First-principles data

When a missing N atom (v_N) in rock-salt scandium nitride is calculated with r2SCAN with HSE06 band edges (remark: further charges may be stable; Its formation energy is below zero at every Fermi level, so either the crystal takes up this defect in bulk, or a competing phase that would limit it isn't listed), the unpaired electron number in the q = +2 state is 1.
We ran r2SCAN with HSE06 band edges on Cr incorporated on the Cu sublattice (Cr_Cu) in monoclinic Cu3PSe3S (Cm, #8) (at (0.02, 0.26, 0.53) on the 4b Wyckoff position) and found that its unpaired electron number in the q = +1 state is 4 and its unpaired electron number in the q = 0 state is 5.
We ran r2SCAN with HSE06 band edges on interstitial O (O_i) in triclinic MgS2O7 (magnesium pyrosulfate) (P-1, #2) and found that its unpaired electron number in the q = +1 state is 1, its unpaired electron number in the q = 0 state is 0.00, its unpaired electron number in the q = -1 state is 1 and its unpaired electron number in the q = -2 state is 0.00.
When Ti on Al's site in CaAlSiO4F (C2/c) is calculated with r2SCAN with HSE06 band edges, the unpaired electron number in the q = +1 state is 0.00, the unpaired electron number in the q = 0 state is 1, the unpaired electron number in the q = -1 state is 2, the unpaired electron number in the q = -2 state is 1 and the unpaired electron number in the q = -3 state is 2.
When Fe on Sr's site in Sr4BiI5 (C2/m) (site 4i at 0.5 0 0.76) is calculated with r2SCAN+rVV10 with HSE06 band edges, the unpaired electron number in the q = 0 state is 4 and the unpaired electron number in the q = -1 state is 3.
We ran r2SCAN+rVV10 with HSE06 band edges on a missing Zn atom (v_Zn) in orthorhombic CsErZnSe3 (Cmcm, #63) and found that its unpaired electron number in the q = +2 state is 0.00, its unpaired electron number in the q = 0 state is 0.00, its unpaired electron number in the q = -1 state is 1 and its unpaired electron number in the q = -2 state is 0.00.
We ran r2SCAN with HSE06 band edges on Li incorporated on the Mg sublattice (Li_Mg) in orthorhombic MgSeO3 (magnesium selenite) (Pnma, #62) (remark: further charges may be stable) and found that its unpaired electron number in the q = 0 state is 1 and its unpaired electron number in the q = -1 state is 0.00.
When a missing Ag atom (v_Ag) in orthorhombic Ba4AgAuO6 (Cmcm, #63) is calculated with r2SCAN with HSE06 band edges (remark: further charges may be stable), the unpaired electron number in the q = 0 state is 1 and the unpaired electron number in the q = -1 state is 0.00.